Simulation summary

According to MACE-MPA-0+D3(BJ) (machine-learned potential), Hf<sub>3</sub>O<sub>8</sub>Sn in P3m1 ((10-10)-plane biaxial strain: -2%) has a ΔE vs. the undeformed cell of -1.695 meV per atom and an average in-plane stress (tensile positive) of -0.456 GPa. According to PBE, As<sub>7</sub>In<sub>8</sub>P in R3 (+1.5% strain along [1-100], no Poisson relaxation) has a ΔE vs. the undeformed cell of 1.469 meV per atom and a uniaxial stress (tension positive) of 1.196 GPa. According to PBEsol, tetragonal BaO<sub>3</sub>Ti ([110]–[001] shear strain: +3.6%) (remark: doubtful: the cells may differ in a second way, such as a distortion that only some of them made, so their differences needn't come from the stated change) has a ΔE vs. the undeformed cell of 4.179 meV per atom and a shear stress σ<sub>s</sub> of 3.626 GPa. At the MACE-MPA-0 (machine-learned potential) level, Sc5AlN6 in C2/m (+0.5% uniaxial strain along [100]) shows a ΔE vs. the undeformed cell of 0.299 meV per atom and a uniaxial stress (tension positive) of 1.728 GPa. At the PET-OMAD-S (machine-learned potential) level, δ-MoN in P6<sub>3</sub>mc (under uniaxial strain of -1.5% in the [0001] direction) shows a ΔE vs. the undeformed cell of 3.307 meV per atom and a uniaxial stress (tension positive) of -7.467 GPa. According to PBEsol, Hf2ZrTiO8 in C222 (+4.5% biaxial strain in the (001) plane, other dimensions held) has a ΔE vs. the undeformed cell of 59.78 meV per atom and an average in-plane stress (tensile positive) of 15.10 GPa. At the MEAM (force field) level, FeMn<sub>2</sub>Ni in P2/m ((001)-plane biaxial strain: +0.8%) shows a ΔE vs. the undeformed cell of 1.225 meV per atom and an average in-plane stress (tensile positive) of 2.020 GPa. At the rev-vdW-DF2 level, BrHg in I4/mmm (under uniaxial strain of +0.8% in the [100] direction) shows a ΔE vs. the undeformed cell of 0.019 meV per atom and a uniaxial stress (tension positive) of 0.028 GPa. At the PET-OMat-S (machine-learned potential) level, AlN<sub>2</sub>Sc in R3m ((10-10)-plane biaxial strain: -0.75%) shows a ΔE vs. the undeformed cell of 1.267 meV per atom and an average in-plane stress (tensile positive) of -2.216 GPa. At the MACE-MPA-0 (machine-learned potential) level, a 2D slab of CoFeO<sub>4</sub> (in-plane ε<sub>xx</sub> = ε<sub>yy</sub> = +3%) shows a ΔE vs. the undeformed cell of 14.21 meV per atom and a mean in-plane stress (σ<sub>xx</sub> + σ<sub>yy</sub>)/2 (negative in compression) of 3.009 N/m. According to SevenNet-l3i5 (machine-learned potential), CoNi<sub>3</sub>Pt<sub>2</sub>Si<sub>6</sub> in P4mm (under biaxial strain of +1% in the (001) plane, other dimensions fixed) has a ΔE vs. the undeformed cell of 2.234 meV per atom and an average in-plane stress (tensile positive) of 2.835 GPa. According to rigid-ion Morse (force field), Ba<sub>2</sub>O<sub>9</sub>SrTi<sub>3</sub> in Cm ((001)-plane biaxial strain: +2.25%) (remark: doubtful) has a ΔE vs. the undeformed cell of 8.207 meV per atom and an average in-plane stress (tensile positive) of 4.476 GPa. At the MACE-MPA-0 (machine-learned potential) level, As<sub>2</sub>Ga<sub>5</sub>P<sub>2</sub>Sb in Cm ((001)-plane biaxial strain: -1.5%) shows a ΔE vs. the undeformed cell of 3.710 meV per atom and an average in-plane stress (tensile positive) of -1.707 GPa. According to PBE, HfO<sub>6</sub>Sr<sub>2</sub>Ti in Fm-3m ((001)-plane biaxial strain: +0.8%) has a ΔE vs. the undeformed cell of 1.685 meV per atom and an average in-plane stress (tensile positive) of 2.763 GPa. At the GFN1-xTB (tight binding) level, GeSi<sub>3</sub> in P3m1 ((0001)-plane biaxial strain: -2.4%) shows a ΔE vs. the undeformed cell of 15.26 meV per atom and an average in-plane stress (tensile positive) of -4.656 GPa. At the MEAM (force field) level, Co<sub>2</sub>FeMn in P2/m (+3% strain along [100], no Poisson relaxation) shows a ΔE vs. the undeformed cell of 10.31 meV per atom and a uniaxial stress (tension positive) of 9.260 GPa. According to PBEsol, stishovite (SiO2) in P42/mnm (+3.6% shear strain between [100] and [001]) has a ΔE vs. the undeformed cell of 7.522 meV per atom and a shear stress σ<sub>s</sub> of 8.402 GPa. At the PET-OMAD-S (machine-learned potential) level, Al<sub>2</sub>Ga<sub>3</sub>N<sub>6</sub>Sc in Cm (under uniaxial strain of -0.75% in the [100] direction) shows a ΔE vs. the undeformed cell of 0.440 meV per atom and a uniaxial stress (tension positive) of -1.631 GPa. At the PET-OMAD-S (machine-learned potential) level, Ge<sub>3</sub>Pt<sub>4</sub>Si<sub>3</sub> in P-6m2 (under uniaxial strain of +2% in the [11-20] direction) shows a ΔE vs. the undeformed cell of 1.688 meV per atom and a uniaxial stress (tension positive) of 1.580 GPa. According to PET-MAD-S 1.6+D3(BJ) (machine-learned potential), monoclinic ClKO<sub>3</sub> ([100]–[010] shear strain: +0.75%) has a ΔE vs. the undeformed cell of 0.050 meV per atom and a shear stress σ<sub>s</sub> of 0.139 GPa. At the PBE level, cubic O<sub>3</sub>W (under uniaxial strain of -3% in the [111] direction) shows a ΔE vs. the undeformed cell of 7.404 meV per atom and a uniaxial stress (tension positive) of -5.527 GPa. At the PBE level, Ge<sub>4</sub>S<sub>2</sub>Se<sub>3</sub>Sn in R3m ((10-10)-plane biaxial strain: -1%) shows a ΔE vs. the undeformed cell of 0.883 meV per atom and an average in-plane stress (tensile positive) of -0.561 GPa. According to PBE, F<sub>4</sub>MgZn in P-42<sub>1</sub>m ((001)-plane biaxial strain: +2%) has a ΔE vs. the undeformed cell of 3.448 meV per atom and an average in-plane stress (tensile positive) of 2.743 GPa. According to PET-OMat-S (machine-learned potential), Al<sub>3</sub>InN<sub>4</sub> in Cm (under uniaxial strain of -1.5% in the [010] direction) has a ΔE vs. the undeformed cell of 2.247 meV per atom and a uniaxial stress (tension positive) of -4.053 GPa.